At the HSE06 on r²SCAN geometries level, an O atom (bonded to 1 Ga and 3 Zn at 1.91 to 2.08 Å) in amorphous Ga-Zn oxide (Ga:Zn = 1:5) (defect-free, quenched sample 6) (remark: such values missed their lab check; a learned potential made the glass) shows a quadrupole coupling C_Q of ¹⁷O of -3.46 MHz.
At the r²SCAN+rVV10 level, the band of the bend of OH bonded to In and Zn (the higher in wavenumber of 2 such; one mode per cell) at the reacting site after the step O-H* + O-SiH2(NEt2)* → (O)2SiH2* + HNEt2 (earlier: SiH2(NEt2)2 binds at O-H and loses NEt2 as HNEt2) on amorphous InGaZnO4 with 6.9 OH per nm² (1.2 nm² cell) (remark: such values missed their lab check in r2SCAN+rVV10; one small patch, and a learned potential made the glass; the product may have lower forms) shows a harmonic wavenumber of 840 cm-1 and a harmonic wavenumber with D in place of H of 625 cm-1.
At the rev-vdW-DF2 level, the reaction SiCH3* + H* → CH4* + Si* on Si/Ti-terminated Ti5Si3(0001) (remark: not checked against measurements; the program warned about an electronic state) shows a reaction energy (each species adsorbed separately) of 1.30 eV.
According to r²SCAN+rVV10, a free-standing (111) film of 5 cation layers cut from rhombohedral (R3) HfO2 (indexed on a 5.1 × 5.1 × 5.1 Å cell, with 2 × (O replaced by 2 F) on each face per 44 Å² cell, faces named by its polarization as cut) (remark: not checked against measurements; the film left that phase as it relaxed, and what it became depends on the search; the k-mesh can miss a band edge) has an ionisation energy (polarization's positive face) of 9.46 eV, an ionisation energy (polarization's negative face) of 9.46 eV, an electron affinity (polarization's positive face) of 4.03 eV, an electron affinity (polarization's negative face) of 4.03 eV and a calculated band gap (counting any surface states) of 5.43 eV.
According to r²SCAN, a vanadium interstitial in cassiterite (SnO2) (in the lowest-energy configuration along its migration path) (remark: the supercell may bias an open shell's anisotropy; not checked against measurements) has a lowest principal value of the elastic dipole (positive if it expands the crystal) (charge +3, Fermi level at the valence band top) of 7.6 eV, a middle principal value of the elastic dipole (positive if it expands the crystal) (charge +3, Fermi level at the valence band top) of 9.5 eV and a highest principal value of the elastic dipole (positive if it expands the crystal) (charge +3, Fermi level at the valence band top) of 19.1 eV.
At the binary-encounter-Bethe (BEB) theory on G0W0 levels//ωB97X-D3(BJ) level, gaseous YCl3(OH2) (name: aquatrichloroyttrium) (remark: not checked against measurements) shows a total electron-impact ionization cross section at 12 eV of 0.324 Å², a total electron-impact ionization cross section at 15 eV of 3.16 Å², a total electron-impact ionization cross section at 20 eV of 7.28 Å², a total electron-impact ionization cross section at 30 eV of 12.5 Å², a total electron-impact ionization cross section at 50 eV of 16.6 Å² and a total electron-impact ionization cross section at 70 eV of 17.3 Å².
According to LDA on r²SCAN+rVV10 geometries, a short-circuited V(001)/PbZr0.5Ti0.5O3(001)/V(001) capacitor with a tetragonal P4mm film (16 cation planes thick, ending in (Zr,Ti)O2 below and PbO above, ordered alloy, bcc V strained to fit the film, single domain, polarized toward the top interface) (remark: the same calculation in HSE06 missed its lab check; the electrode is strained by up to 5.3%; a band edge is near the Fermi level in r2SCAN+rVV10, so carriers may spill into the film) has an electron barrier (interface that the polarization points away from) of 0.02 eV, an electron barrier (interface that the polarization points toward) of 0.44 eV, a hole barrier (interface that the polarization points away from) of 2.31 eV and a hole barrier (interface that the polarization points toward) of 1.90 eV.
According to HSE06 on r²SCAN geometries, an O atom (bonded to 3 Ga at 1.85 to 1.96 Å) in Ga2O3 with an amorphous structure (non-defective cell, melt-quench realization 5) (remark: such values missed their lab check; a learned potential made the glass) has a quadrupole coupling C_Q of ¹⁷O of 5.23 MHz.
According to transition-state theory on rev-vdW-DF2 with r²SCAN+rVV10's prefactor, an adsorbed In monomer on TiN(111) with a full NH overlayer that continues the N sublattice (remark: the same calculation in r2SCAN+rVV10 missed its lab check on barriers; an idealized termination) has a rate per path of hopping in the easiest direction (25 °C) of 5.4e+08 s⁻¹, a rate per path of hopping in the easiest direction (100 °C) of 2.9e+09 s⁻¹, a rate per path of hopping in the easiest direction (250 °C) of 2e+10 s⁻¹ and a rate per path of hopping in the easiest direction (400 °C) of 5.9e+10 s⁻¹.
At the r²SCAN+rVV10//rev-vdW-DF2 level, the reaction Ni(acac)* + H* → Ni* + Hacac* on Al-terminated Ni2Al3(10-11) (Hacac: acetylacetone (enol), acac: acetylacetonate) (remark: this method puts whole depositions too far uphill) shows a reaction energy (each species adsorbed separately) of 0.93 eV.
At the DLPNO-CCSD(T)/CBS//B3LYP-D4 plus ωB97M-V/SMD solvation level, wet-etch cleavage of the Si–P bond of SiF3–PH2 (Si:P cluster model) by OH⁻(aq) (3 additional explicit water molecules, 1 M etchant, associative mechanism) (remark: this method missed its lab check; the change with temperature is unreliable) shows a log10 of the Eyring rate per bond in s⁻¹ (80 °C, 1 mol/L of etchant) of 5.2.
At the optB88-vdW//rev-vdW-DF2 level, atomic H adsorbed on Ir(111) precovered with 1.2 (Cp) per nm² (1.61 nm² cell) (remark: the same calculation in rev-vdW-DF2 missed its lab check on clean surfaces) shows a formation energy (against H2(g)) of -0.45 eV.
According to optB88-vdW//rev-vdW-DF2, the reaction Ti(CH2)(CH3)Cp2* → Ti(CH3)Cp2* + CH2* on Si/Ti-terminated C54-TiSi2(131) (axes a < b < c) (remark: this method puts whole depositions too far uphill; an adsorbate's ring lies on the surface, and has nearly left its metal) has a reaction energy (each species adsorbed separately) of -1.14 eV.
At the PBE0-D3(BJ)//ωB97X-D3(BJ) level, the O-transfer channel of the gas-phase IrH(CO)3 + N2O reaction leading to IrH(O)(CO)3 + N2 (remark: the same calculation in ωB97M-V missed its lab check on transition metals' reaction enthalpies; a species has a lower, rearranged form) shows a reaction enthalpy at 298 K of -32.7 kJ/mol.
At the PBE0-D4//rev-vdW-DF2 level, the sublimation 1/2 Ti2(thd)2(OiPr)6(s) → TiC20H40O5(g) (molecular crystal in P-1, 1 formula unit in the primitive cell, hypothetical structure modelled on the Hf analogue, disorder replaced by one ordered configuration) (remark: the same calculation in rev-vdW-DF2 missed its lab check on differences between like compounds) shows a static sublimation energy (no vibrations) of 133.4 kJ/mol and a sublimation enthalpy at 298 K of 129.4 kJ/mol.
According to LAK on r²SCAN geometries, an O atom (of a hydroxyl; neighbours Zn at 2.05 Å (which has 5 O), In at 2.26 Å (6 O), In at 2.27 Å (6 O); H at 0.968 Å; 0.97 Å from the defect) at interstitial H (charge +1; as a hydroxyl; nearest metals Zn at 2.5 Å, In at 2.7 Å, In at 2.8 Å, In at 2.8 Å and In at 3.4 Å) in amorphous oxide with a metal composition of In:Ga:Zn = 10:1:1 (remark: such values missed their lab check; a learned potential made the glass) has a quadrupole coupling C_Q of ¹⁷O of -7.07 MHz and a field-gradient asymmetry η of 0.21.
According to r²SCAN+rVV10, a shorted capacitor of polar (Pca21) ZrO2 (001) between Mo(110) electrodes (8 cation planes thick, bcc Mo strained to fit the film, abrupt single-domain model, polarization counted from cubic fluorite, with 1/2 H added for each outermost cation at its top interface, polarized toward the top interface, at the interface that the polarization points toward) (remark: not checked against measurements; the film reconstructed here) has a distance from the film's outermost cations to the electrode's first plane of 2.60 Å, a buckling of the electrode's first plane of 0.28 Å, a Bader charge of the nearer half of the electrode of 1.80 e/nm², a mean Bader charge of the film's outermost H of -0.50 e, a mean Bader charge of the film's outermost O of -1.27 e and a greatest height of the film's H beyond its outermost cations of 1.36 Å.
At the r²SCAN+rVV10 with HSE06 band edges level, C at the S position (CS) in stibnite Sb2S3 (No. 62) (Wyckoff position 4c, coordinated by 3 Sb at an average distance of 2.72 Å) (remark: an unsure finite-size correction; such peaks were too low in GaN) shows an emission peak if radiative (hole capture at charge +5) of 0.45 eV.
At the r²SCAN molecular dynamics level, one impact of a neutral 25 eV Ar atom on restructured form of amorphous SiO2 with F (vertical incidence, aimed 0.1 Å from the highest Si, line passing 0.89 Å from an F at z = +0.8 Å and 0.10 Å from an Si at z = −0.4 Å (z up from the top), slab 0 K, depth below the host's top atom, negative above) (remark: one trajectory, not a mean; a learned potential made the glass) shows a kinetic energy of the projectile (at 1.2 fs) of 25.01 eV, a kinetic energy of the projectile (at 7.1 fs) of 24.89 eV, a kinetic energy of the projectile (at 13.1 fs) of 23.40 eV, a kinetic energy of the projectile (at 19.5 fs) of 15.96 eV, a kinetic energy of the projectile (at 21 fs) of 13.92 eV and a kinetic energy of the projectile (at 28.3 fs) of 8.32 eV.
According to r²SCAN+rVV10 on r²SCAN geometries, an added gallium atom in amorphous SiO2 with OH/Si = 1/6 (EF = Eg/2 above the VBM) (remark: not checked against measurements; the glass is a bond-switching model) has a most stable charge state of 1 e.
At the HISS level, an Al vacancy (VAl) in AlAs (net spin moment: 2 μB for charge -1, 1 μB for charge -2) (remark: the spin is unsure; from an extrapolated curve; such barriers missed their lab check, and real ones can be far lower) shows a classical capture barrier from the configuration-coordinate curves (electron capture at charge -1) of 0.41 eV and a classical capture barrier from the configuration-coordinate curves (hole capture at charge -2) of 1.03 eV.
At the HSE06 level, In on Hf's site near the interface of amorphous HfO2 on amorphous In2O3 (2.2 Å into the amorphous HfO2 from interface 1, at a site bonded to 6 O) (remark: one site in one model) shows a net spin moment (charge state +1) of 0.00 μB, a length of the In atom's shortest bond, to O (charge state +1) of 2.057 Å and an intrinsic atomic orbital (IAO) charge of the In atom (charge state +1) of 1.17 e.
According to r²SCAN on HSE06 geometries, Cr at the Hf position (CrHf) in HfZrO4 (No. 7) (polar orthorhombic phase, Hf and Zr in alternate (001) planes, charge 0, spin 1, about C1 symmetry, nucleus: O with 1 Cr at 2.12 Å, 2 Zr at 2.14 to 2.34 Å and 1 Hf at 2.25 Å, 2.12 Å from the atom with the most spin) (remark: in a test radical the isotropic part was over 25% off the all-electron value) has an isotropic ¹⁷O hyperfine coupling a of -0.03 MHz and an axial ¹⁷O hyperfine coupling b (A∥ = a + 2b) of 1.04 MHz.
According to rev-vdW-DF2 on r²SCAN+rVV10 geometries, the reaction Si-O + H2S → Si-SH + H-O of one molecule with one Si-O bond in amorphous SiO2 with one OH group to six Si (modelled as Si36O75H6) (at the bond with the lowest transition state found) (remark: barely checked against measurements; the glass is a bond-switching model; probably about 0.2 eV too low, to judge by coupled cluster on molecules) has an activation barrier (from the molecule's lowest state beside the bond) of 1.22 eV.